| crystal | symmetry | theory | remark | result |
|---|---|---|---|---|
| Zn2NiCo | I4/mmm, #139 | r²SCAN | - | unit cell dimension a 4.014 Å; unit-cell edge length c 5.676 Å; ρ_calc 9.017 g/cm3; mean nearest-neighbour distance 2.458 Å; Co–neighbour distance averaged over the 8 closest atoms 2.458 Å |
| Hg6CdTe7 | R3m, #160 | PET-MAD-S 1.6 (machine-learned potential) | without LO-TO splitting | top zone-centre optical mode 146 1/cm |
| WHfK2O6 | Fm-3m, #225 | PBEsol | - | static k value 91.1 |
| Mg2Cd2SeTe3 | R3m, #160 | r²SCAN | without LO-TO splitting | top zone-centre optical mode 278 1/cm |